First-principles data

When BaLi2MnO8V2 (space group P-3, No. 147) is calculated with vdW-DF2, the theoretical width of the largest electronic gap close to E_F is 1.823 eV and the theoretical electronic gap between occupied and empty levels is 1.823 eV.
When the Pt_Ru defect in CoRuSi3V (space group R3m, No. 160) (1 of 4 replaced) is calculated with HSE06 hybrid DFT, the electronic density of states near the Fermi level (within about 0.4 eV) is 0.387 states/eV per atom.
We ran r2SCAN+SOC on the Zn_Ga defect in BaGa4Pd3 (space group P4/mmm, No. 123) (1 of 16 replaced) and found that its electronic density of states near the Fermi level (within about 0.4 eV) is 0.420 states/eV per atom.
We ran HSE06 hybrid DFT on the (11-20) surface of ThCd2 (space group P6/mmm) (7.5 Å film) and found that its workfunction is 4.03 eV.
When HfP2Sc (space group R-3m, No. 166) is calculated with PET-MAD-S 1.6 (machine-learned potential) (remark: without LO-TO splitting), the ω_max(Γ) is 351 cm⁻¹.
We ran DFT-LDA on the S_O defect (site 2 of 2) in GeIn2MgO6 (space group R3, No. 146) (1 of 24 replaced) and found that its theoretical width of the largest electronic gap close to E_F is 1.558 eV and its theoretical electronic gap between occupied and empty levels is 1.558 eV.
When a neutral O vacancy (site 3 of 4) in BaPbZr2O6 (space group Cm) (30-atom cell, from the pure elements) is calculated with r2SCAN+rVV10, the E_f is 5.50 eV.
When the (001) surface of FeNi2 (space group Cmcm) (8.7 Å film) is calculated with EAM (force field), the γ_surf is 1.84 J m⁻².
We ran DFT-LDA on the (010) surface of Mg6InGa5 (space group C2/m) (6.4 Å film) and found that its theoretical bandgap is 0.00 eV.
We ran PET-OMat-S (machine-learned potential) on the Cu_i× defect in HfPt2S10Sn2 (space group P3m1, No. 156) (45-atom host supercell, chemical potentials taken from the elemental phases) (remark: doubtful: it includes the strain energy of another functional's geometry) and found that its E_f is 0.26 eV.
We ran r2SCAN+SOC on the v_Te× defect (site 2 of 2) in La8P3SbTe4 (space group R-3m, No. 166) (32-atom supercell) and found that its electronic density of states near the Fermi level (within about 0.4 eV) is 0.516 states/eV per atom.
When the (100) surface plane of NbPd7 (space group I4/mmm, No. 139) (7.8 Å thin film) is calculated with r2SCAN+SOC (remark: doubtful: it includes the strain energy of another functional's geometry), the γ_surf is 1.89 J m⁻².
We ran r2SCAN+rVV10 on a sheet of FeNiSe4 (space group C2/m, No. 12) (N = 2 layers) and found that its electronic density of states near the Fermi level (within about 0.2 eV) is 0.454 states/eV per atom, its spin polarization near the Fermi level is -52.98 % and its maximum local spin moment is 1.977 Bohr magnetons.
When the Si_Sb defect in CaPtSb (space group Pnma, No. 62) (1 of 8 replaced) is calculated with DFT (PBEsol), the energy of substitution is -0.01 eV.
When the (010) surface plane of Ca2CdSb2 (space group Pnma, No. 62) (4.6 Å thin film) is calculated with HSE06 hybrid DFT (remark: doubtful: it includes the strain energy of another functional's geometry), the γ_surf is 0.69 J m⁻².
When the (10-10) surface plane of Cu3Zn (space group P6_3/mmc, No. 194) (8.8 Å thin film) is calculated with DFT (PBEsol), the γ_surf is 1.46 J m⁻².